According to AM05, MgZnPt6 (Fm-3m) (-2.4% biaxial strain in the (111) plane, other dimensions held) has a DOS near EF (about ±0.2 eV) of 0.829 states/eV per atom.
According to MACE-MPA-0 (machine-learned potential), Sr2Pt3AuGa4 (P-4m2) (+2% biaxial strain in the (001) plane) has a V/N of 21 Å³ per atom.
At the PBEsol level, BaSrO4 (C2/m) (at 16 GPa) shows a volume change of -15.60 %.
According to TPSS, AgGaTe2 (I4/mcm) has a DOS near EF (about ±0.2 eV) of 0.180 states/eV per atom.
At the HSE06 level, Ba2Sr2Se3Te (Pmmm) shows a lattice parameter a of 4.658 Å, a lattice constant b of 6.551 Å, a c-axis lattice parameter of 9.345 Å, a crystal density of 4.742 g/cm³, an average nearest-neighbor distance ⟨dNN⟩ of 3.251 Å and a minimum first-shell coordination distance d_min of Ba of 3.214 Å.
At the GLLB-SC level, BaCuSF (P4/nmm) shows a me* of 0.44 m_e.
According to HSE06+D3, C22H24S2 (P-1) (under 3 GPa) has a me* of 3.89 m_e.
According to r2SCAN, Zr2TiCo2Si3 (Cmc21) (-1% biaxial strain in the (001) plane) has a DOS near EF (about ±0.4 eV) of 0.724 states/eV per atom, a ΔE vs. the undeformed cell of 3.517 meV atom⁻¹ and an average of the two in-plane principal stresses (tension taken as positive) of -3.820 GPa.
At the HSE06 level, Mg2CuF8 (C2/m) shows a largest local spin magnetic moment μ_spin of 0.550 Bohr magnetons.
According to PET-OMat-S (machine-learned potential), NbW4 (I4/m) has a C44 of 96.45 GPa, a Poisson's ratio (Voigt–Reuss–Hill average) of 0.320, a longitudinal wave speed cL in a polycrystal of 4.992 km s⁻¹, a vt (polycrystal) of 2.570 km s⁻¹ and a ΘD (elastic) of 336.3 K.
At the PBEsol level, ZnCdO4 (P21/c) shows a compression modulus of 138 GPa.
According to PBEsol, TiMnPd6 (P4/mmm) (under 10 GPa) has a V/N of 14 Å³ per atom.
At the PBEsol level, Ag6AsPO8 (R3) (ε_biax = -4.5% in the (10-10) plane, all other strains zero) (remark: doubtful) shows a mh* (harmonic average over directions) of 2.437 m_e.
At the PBEsol level, Cd4SSe2Te (P4/mmm) (under 4.5 GPa) shows a V/N of 22 Å³ per atom.
According to PET-OMat-S (machine-learned potential), Zr3PdNi3Bi4 (Pm) (remark: without LO-TO splitting) has an ω_max(Γ) of 193 cm^-1.
At the HSE06+D3(BJ) level, CS2 (Pbcn) (under 6 GPa) shows a mh* (harmonic average over directions) of 0.590 m_e.